Computed values

[rev-vdW-DF2] reaction Ir(cyclo[CH2CHCHCHCHCH])(EtCp)* → Ir(EtCp)* + cyclo[CH2CHCHCHCHCH]* on Ir(211) (remark: close to its periodic image, so may depend on the cell's size; an earlier saddle may be higher): Ir-C bond length in the transition state (breaking bond) = 3.23 angstrom, rigid-slab imaginary frequency at the first-order saddle point, given as a positive number = 107 cm⁻¹, Bader charge on the adsorbate in the transition state (net) = -0.13 e, E_ZPE(TS) − E_ZPE(IS) = -0.01 eV
[rev-vdW-DF2] the reaction Ir(cyclo[CCHCHCHCH])* → Ir* + cyclo[CCHCHCHCH]* on Si-terminated IrSi(011) (axes b < a < c) (remark: the saddle has no imaginary mode on a rigid slab): Ir-C bond length in the transition state (breaking bond) = 2.97 angstrom, Bader charge on the adsorbate in the transition state (net) = -1.55 e, E_ZPE(TS) − E_ZPE(IS) = -0.04 eV